Computed values

compound	symmetry	system	method	remark	E_f [eV]
AuFr4Cl3	Cmmm, #65	neutral native Fr interstitial (Fr_i), 32-atom cell, μi = μi(pure element)	HSE06	doubtful: it includes the strain energy of another functional's geometry	1.89
Ga2Hf5Sb	Fmmm, #69	neutral native Hf interstitial (Hf_i), 32-atom cell, μi = μi(pure element)	r2SCAN	-	4.03
PdIrRu	P3m1, #156	neutral Ir-site vacancy (V_Ir) (site 1 of 2), 54-atom cell, μi = μi(pure element)	optPBE-vdW	doubtful: it includes the strain energy of another functional's geometry	1.73
Nb4V2CN5	P3m1	neutral O interstitial, 48-atom cell, from the pure elements	SOGGA	doubtful: it includes the strain energy of another functional's geometry	3.01
Sc5Se4S	Immm, #71	neutral Sc-site vacancy (V_Sc) (site 3 of 3), 30-atom cell, μi = μi(pure element)	r2SCAN+SOC	doubtful: it includes the strain energy of another functional's geometry	0.54
HgCd5Se4Te2	Cm, #8	neutral Se-on-Te antisite (Se_Te) (next to 4 Cd), 36-atom cell, μi = μi(pure element)	r2SCAN	-	-0.45
Al2Ga5InSb8	P1, #1	neutral Al-site vacancy (V_Al) (site 1 of 2), 32-atom cell, μi = μi(pure element)	optB88-vdW	doubtful: it includes the strain energy of another functional's geometry	1.44
Pt2Ti2GeSi	R3m, #160	neutral Pt-on-Si antisite (Pt_Si) (site 1 of 2), 48-atom cell, μi = μi(pure element)	HSE06	doubtful: it includes the strain energy of another functional's geometry	2.88
SnIn5	R32, #155	neutral Sn-site vacancy (V_Sn), 24-atom cell, Sn-rich growth conditions	r2SCAN	-	0.08
Si	P21/m	neutral Si vacancy (site 3 of 9), 36-atom cell, from the pure elements	LDA	doubtful: it includes the strain energy of another functional's geometry	2.90
Pt9Fe2Sc	P4/mmm, #123	neutral Pt-site vacancy (V_Pt) (site 1 of 4), 24-atom cell, μi = μi(pure element)	PBEsol	not the ground state	2.03
ZnPd5	P-62m, #189	neutral Zn-site vacancy (V_Zn), 36-atom cell, Pd-rich growth conditions	r2SCAN	-	1.48
TaNi6Zn	P-6m2	neutral Zn-on-Ni antisite (site 1 of 2), 24-atom cell, from the pure elements	HSE06	doubtful: it includes the strain energy of another functional's geometry	0.10
Ti2Si3	Fmmm, #69	neutral H at an interstitial site (H_i), 30-atom cell, Si-rich growth conditions	r2SCAN	-	0.58
Al4Ru5Ta	P-1, #2	neutral Ru-site vacancy (V_Ru) (next to 6 Al, 6 Ru and 2 Ta), 30-atom cell, μi = μi(pure element)	SevenNet-l3i5 (machine-learned potential)	-	1.54
AlRu4Nb2Ti	R-3m, #166	neutral Nb-on-Ti antisite (Nb_Ti), 32-atom cell, μi = μi(pure element)	PBEsol	-	1.29
Sn6Ge5Si	P3m1	neutral Sn vacancy (site 6 of 6), 36-atom cell, from the pure elements	HSE06	doubtful: it includes the strain energy of another functional's geometry	1.14
Sn4AuPd2	R-3m, #166	neutral Sn-on-Au antisite (Sn_Au), 28-atom cell, μi = μi(pure element)	r2SCAN	-	0.66
ZnCd3SeTe3	Pm, #6	neutral Cd-site vacancy (V_Cd) (next to 1 Se and 3 Te), 32-atom cell, μi = μi(pure element)	r2SCAN	doubtful: it includes the strain energy of another functional's geometry	2.76
YPd6Cu6	C2/m	neutral B interstitial, 26-atom cell, from the pure elements	SG4	doubtful: it includes the strain energy of another functional's geometry	0.18
IrRu2Si3	P4/mmm, #123	neutral Ru-site vacancy (V_Ru), 24-atom cell, μi = μi(pure element)	BEEF-vdW	-	1.69
SnGe4Se3Te2	Cm, #8	neutral Sn-on-Te antisite (Sn_Te) (3-fold site), 30-atom cell, μi = μi(pure element)	OFR2	doubtful: it includes the strain energy of another functional's geometry	1.25
La2Pt3NiGa4	P-4m2	neutral Ni-on-Pt antisite (4-fold site), 30-atom cell, from the pure elements	N12	doubtful: it includes the strain energy of another functional's geometry	0.82
BaAl2Sn2	P4/nmm	neutral Al-on-Sn antisite (4-fold site), 30-atom cell, from the pure elements	r2SCAN+SOC	doubtful: it includes the strain energy of another functional's geometry	0.42